r2SCAN on r2SCAN+rVV10 geometries gives the reaction P=O + NH3 → P(NH2)-OH of one molecule with one P=O bond in phosphosilicate glass (PSG) with P:Si = 1:8 (Si32P4O74 model) (selected typical bond: 1.46 Å, bonds from target P to O: 1.46, 1.55, 1.57 and 1.57 Å, coordination of the double-bond O: 1 P) (remark: not checked against measurements; the glass is a bond-switching model; other bonds change too) an energy of the molecule beside the bond before it reacts (relative to the free gas and the empty glass) of -0.36 eV.
r2SCAN on r2SCAN+rVV10 geometries gives the reaction Si-O + H2 → Si-H + H-O of one molecule with one Si-O bond in Si36F8O68 model of FSG (SiOF) containing 7 atom % F (site selected as typical, Si–O distance 1.62 Å, first shell of 4 O for the attacked Si and 2 Si for the leaving O, Si–O–Si = 142°) (remark: not checked against measurements; the glass is a bond-switching model) an energy of the molecule beside the bond before it reacts (relative to the free gas and the empty glass) of -0.05 eV.
r2SCAN on r2SCAN+rVV10 geometries gives the reaction Si-O + NH3 → Si-NH2 + H-O of one molecule with one Si-O bond in hybrid organosilica glass (SiCOH) with CH2 substituted for one in four bridging oxygens (simulation cell Si32C16O48H32) (one site picked for a low-lying product, d(Si–O) = 1.62 Å, ∠Si–O–Si = 131°, attacked Si bound to 4 O, leaving O to 2 Si) (remark: not checked against measurements; the glass is a bond-switching model) an energy of the molecule beside the bond before it reacts (relative to the free gas and the empty glass) of -0.27 eV.
r2SCAN+rVV10 predicts that the reaction Si-C + HF → Si-F + H-C of one molecule with one Si-C bond in hydrogenated amorphous SiCN with 39 atomic percent hydrogen (simulated as Si36N22C28H54) (for a single 1.89 Å bond selected for a low-lying final state, target Si attached to 1 H, 1 N and 2 C, leaving C to 1 H and 3 Si at 90°, 110° and 146° to the bond) (remark: not checked against measurements; the glass is a bond-switching model) has an energy of the molecule beside the bond before it reacts (relative to the free gas and the empty glass) of -0.38 eV.
r2SCAN on r2SCAN+rVV10 geometries predicts that the reaction Si-N + H2 → Si-H + H-N of one molecule with one Si-N bond in glassy Si3N4 (one bond chosen for a low-lying TS, d(Si–N) = 1.79 Å, ∠Si–N–Si = 108° and 123° from this bond, 4 N on the attacked Si, 3 Si on the leaving N) (remark: not checked against measurements; a learned potential made the glass) has an energy of the molecule beside the bond before it reacts (relative to the free gas and the empty glass) of 0.97 eV.
r2SCAN on r2SCAN+rVV10 geometries predicts that the reaction Si-CH3 + HF → Si-F + CH4 of one molecule with one Si-CH3 bond in amorphous SiC:H with a hydrogen content of 42 at.% (simulation cell Si40C44H60) (for one 1.85 Å bond chosen for a low-energy transition state, attacked Si bonded to 4 C, leaving C bonded to 3 H and 1 Si at 105°, 111° and 116° to that bond) (remark: not checked against measurements; the glass is a bond-switching model) has an energy of the molecule beside the bond before it reacts (relative to the free gas and the empty glass) of -0.33 eV.
r2SCAN on r2SCAN+rVV10 geometries predicts that the reaction Si-N + H2 → Si-H + H-N of one molecule with one Si-N bond in Si-rich hydrogenated amorphous silicon nitride (a-SiN:H, 13 at.% H, Si52N56H16 supercell) (at one 1.79 Å bond picked for a low product, with the attacked Si bonded to 3 N and 1 Si, and the leaving N to 3 Si at angles of 111° and 128° to the bond) (remark: not checked against measurements; the glass is a bond-switching model) has an energy of the molecule beside the bond before it reacts (relative to the free gas and the empty glass) of 0.28 eV.
PBE0-D3(BJ) on r2SCAN+rVV10 geometries gives the reaction Si-H + H2O → Si-OH + H2 of one molecule with one Si-H bond in hydrogenated amorphous SiCN with 21 atomic percent hydrogen (simulated as Si46N32C26H28) (at one 1.49 Å bond picked for a low transition state and for a low product, with the attacked Si bonded to 1 H and 3 N, and the leaving H to 1 Si) (remark: not checked against measurements; the glass is a bond-switching model; this glass's gap and easiest reactions may be those of defects) an energy of the molecule beside the bond before it reacts (relative to the free gas and the empty glass) of -0.65 eV.
r2SCAN on r2SCAN+rVV10 geometries predicts that the reaction Si-O + HF → Si-F + H-O of one molecule with one Si-O bond in glassy Si4O5N2 (one bond selected for low ETS, r = 1.64 Å, θ(Si–O–Si) = 94°, nearest neighbors of attacked Si: 3 O and 1 N, of leaving O: 2 Si) (remark: not checked against measurements; a learned potential made the glass) has an energy of the molecule beside the bond before it reacts (relative to the free gas and the empty glass) of -0.40 eV.
rev-vdW-DF2 on r2SCAN+rVV10 geometries predicts that the reaction Si-O + NH3 → Si-NH2 + H-O of one molecule with one Si-O bond in porous organosilica glass (SiCOH) with Me/Si = 2/3 (simulation cell: Si27C18O45H54) (for a single site chosen for its low-energy product, bond length 1.63 Å, the Si under attack bound to 3 O and 1 C and the departing O to 2 Si at 138° to that bond) (remark: not checked against measurements; the glass is a bond-switching model) has an energy of the molecule beside the bond before it reacts (relative to the free gas and the empty glass) of -0.33 eV.
r2SCAN on r2SCAN+rVV10 geometries predicts that the reaction Si-O + H2O → Si-OH + H-O of one molecule with one Si-O bond in glassy Y2Si2O7 (at one 1.7 Å bond selected for low product energy, attacked Si coordinated by 4 O, leaving O by 2 Si and 1 Y, its other bonds at 128° and 139° to the breaking bond) (remark: not checked against measurements; a learned potential made the glass; other bonds change too; the search is unsure in glasses with a metal) has an energy of the molecule beside the bond before it reacts (relative to the free gas and the empty glass) of -0.06 eV.
r2SCAN+rVV10 gives the reaction In-O + H2O → In-OH + H-O of one molecule with one In-O bond in glassy InGaZnO4 (at one 2.13 Å bond chosen for a low-lying TS, where the attacked In has 5 O neighbors and the leaving O has 1 Ga and 2 In, at 94° and 120° to the bond) (remark: not checked against measurements; a learned potential made the glass; other bonds change too; the search is unsure in glasses with a metal) an energy of the molecule beside the bond before it reacts (relative to the free gas and the empty glass) of -0.82 eV.
PBE0-D3(BJ) on r2SCAN+rVV10 geometries predicts that the reaction Si-CH3 + H2 → Si-H + CH4 of one molecule with one Si-CH3 bond in organosilicate glass (SiCOH) with one methyl group to each Si (modelled as Si22C22O33H66) (at one 1.85 Å bond picked for a low transition state, with the attacked Si bonded to 2 O and 2 C, and the leaving C to 3 H and 1 Si at angles of 111°, 111° and 113° to the bond) (remark: not checked against measurements; the glass is a bond-switching model) has an energy of the molecule beside the bond before it reacts (relative to the free gas and the empty glass) of -0.10 eV.
PBE0-D3(BJ) on r2SCAN+rVV10 geometries predicts that the reaction Ti-O + H2O → Ti-OH + H-O of one molecule with one Ti-O bond in glassy SrTiO3 (one typical site, d(Ti–O) = 1.83 Å, ∠Ti–O–X = 90°, 94° and 129° to this bond, attacked Ti coordination 5 O, leaving O coordination 2 Ti + 2 Sr) (remark: not checked against measurements; a learned potential made the glass; other bonds change too; the search is unsure in glasses with a metal) has an energy of the molecule beside the bond before it reacts (relative to the free gas and the empty glass) of -0.22 eV.
rev-vdW-DF2 on r2SCAN+rVV10 geometries predicts that the reaction Si-O + NH3 → Si-NH2 + H-O of one molecule with one Si-O bond in a-SiO2 with OH:Si = 1:6 (Si36O75H6 cell) (site selected as typical, Si–O distance 1.62 Å, first shell of 4 O for the attacked Si and 2 Si for the leaving O, Si–O–Si = 137°) (remark: not checked against measurements; the glass is a bond-switching model) has an energy of the molecule beside the bond before it reacts (relative to the free gas and the empty glass) of -0.10 eV.
r2SCAN on r2SCAN+rVV10 geometries predicts that the reaction Si-O + HF → Si-F + H-O of one molecule with one Si-O bond in BPSG oxide with atomic ratios B/Si = 3/14 and P/Si = 2/14 (simulation cell Si28B6P4O75) (site selected as typical, Si–O distance 1.61 Å, first shell of 4 O for the attacked Si and 2 Si for the leaving O, Si–O–Si = 150°) (remark: not checked against measurements; the glass is a bond-switching model) has an energy of the molecule beside the bond before it reacts (relative to the free gas and the empty glass) of -0.31 eV.